Simulation summary

At the r2SCAN-D4//ωB97X-D3(BJ) level, the gas-phase dissociative ionization e⁻ + PdF(hfac) → Pd(hfac)⁺ + F + 2 e⁻ (hfac: hexafluoroacetylacetonato) (remark: not checked against measurements) shows a thermochemical threshold at 0 K of 11.93 eV.
At the DFT (r2SCAN) level, La on Hf's site next to interstitial H in monoclinic HfO2 (P21/c) (charge +1, C1 symmetry, atom: the defect's H, with 1 O, 1 Hf and 1 La as neighbours) shows a H···O distance to the nearest acceptor that the O–H bond points toward of 1.84 Å, a D···A distance (O–H···O, nearest acceptor faced by the bond) of 2.51 Å and an O-H···O angle to the nearest acceptor that the O-H bond points toward of 123 deg.
According to optB88-vdW on rev-vdW-DF2 geometries, an ordered monolayer of the phosphonic acid C6H2F5O3P (R-PO(OH)2 → RPO3H* + H*, R = pentafluorophenyl, H* on a surface anion) on bare monoclinic ZrO2(-111) (3.38 molecules per nm², 3 per cell) (remark: not checked against measurements; protons moved, so the layer isn't quite the equation's product) has a grafting energy per molecule from the vapour onto the ungrafted surface (favourable when negative) of -3.71 eV.
At the DFT (r2SCAN) level, an O atom (bonded to 5 Zn; to 4 Zn without the defect; 3.49 Å from the defect) at an O vacancy (charge +2; the missing O was bonded to 4 Zn; nearest metals Zn at 2.0 Å, Zn at 2.1 Å, Zn at 2.3 Å, Zn at 2.5 Å and Zn at 3.3 Å) in amorphous InZnO_x (In/Zn = 1/5) (remark: not checked against measurements; a learned potential made the glass; includes a lasting rearrangement of the glass; without the cell's charged background, about 0.2 eV higher per unit of positive charge; with the core hole its sign may differ) shows an O 1s BE shift (initial state only) vs. mean O BE of the defect-free film of 0.36 eV and a defect-induced initial-state shift in the O 1s binding energy of the same atom of 0.09 eV.
According to rev-vdW-DF2, Hf in place of one Si atom 2.8 Å below the Si/Ti-terminated C54-TiSi2(131) surface (axes a < b < c) has a vertical position of Hf above the clean surface's outermost atoms of -2.88 Å, an off-centre displacement of the hafnium atom of 0.13 Å, a distance between Hf and the closest Si atom of 2.66 Å, a distance between Hf and the closest Ti atom of 2.71 Å, a Hf Bader charge of 0.86 e and a maximum host-atom displacement of 0.25 Å.
At the TASK level, O-deficient site (V_O) with added S close to the a-SiO<sub>2</sub>/a-InGaZnO<sub>4</sub> interface (a-SiO<sub>2</sub> side of interface 1, d = 1.6 Å) (remark: one site in one model; a metastable level in HSE06; the same calculation in HSE06 missed its lab check) shows an ε(+2/+1) − E<sub>VBM</sub>, a-InGaZnO<sub>4</sub> of 0.11 eV.
At the LAK on r2SCAN geometries level, BAs (F-43m) with Be on 1.56% of the B sites (5.7×10²⁰ cm⁻³) (periodic array of neutral dopants, at the undoped r2SCAN lattice, no spin-orbit coupling) (remark: not checked against measurements) shows a zone-folding-corrected Fermi velocity ratio v<sub>F</sub>(doped)/v<sub>F</sub>(undoped band) of 0.97, a Bloch character of the unfolded band at the Fermi energy of 93 %, a beryllium admixture in the band at the Fermi energy of 2.2 % and a contribution of the replaced host atom to the band at the Fermi surface before doping of 0.7 %.
According to DFT-PBEsol, Gd,F-codoped polar orthorhombic Hf<sub>0.5</sub>Zr<sub>0.5</sub>O<sub>2</sub> (Pca2₁) with Gd on 12.5% of cation sites and F on 6.25% of anion sites (σ = 0, Hf<sub>14</sub>Zr<sub>14</sub>Gd<sub>4</sub>O<sub>60</sub>F<sub>4</sub> SQS (one configuration), monodomain, direction 1 = longest axis, direction 3 = +P defined from the fluorite structure) (remark: not checked against measurements) has a C11 of 351 GPa, a C22 of 361 GPa, a C33 of 352 GPa, a C23 of 128 GPa, a C13 of 115 GPa and a C12 of 144 GPa.